## bare θ-TaN(0001), ending in Ta, surface Ta atom (bonded to 3 N, and to 2 C and O of the adsorbate; level with the adsorbate-free surface's top heavy atom; one of 2 alike) beside reacted hexafluoroacetylacetone (enol) (split into C5HF6O2 (on Ta) and H (on Ta)), coverage 1.12 per nm²
r2SCAN ΔSCF on r2SCAN+rVV10 geometries results
remark: its lab check passed, but had no case like this; the surface is metastable, as it has a lower form; its calibration, in a metal, may not carry over; other products may be lower
binding energy of the Ta 4f7/2 photoemission line (zero at the Fermi level, calibrated using one measured line): 22.92 eV

## bare Ta(110), surface Ta atom (bonded to 10 Ta, and to 2 C of the adsorbate; 0.1 Å above the adsorbate-free surface's top heavy atom) beside intact adsorbed HfCp(NMe2)3, coverage 0.81 per nm²
r2SCAN ΔSCF on r2SCAN+rVV10 geometries results
remark: its lab check passed, but had no case like this; partly dissociated, with a bond stretched by over 18%
binding energy of the Ta 4f7/2 photoemission line (zero at the Fermi level, calibrated using one measured line): 22.23 eV
Ta 4f7/2 binding energy shift relative to the substrate peak: 0.66 eV
Ta 4f7/2 XPS shift due to initial-state effects, measured from the substrate's own peak: 0.74 eV
Ta 4f7/2 final-state shift vs. the substrate line: -0.08 eV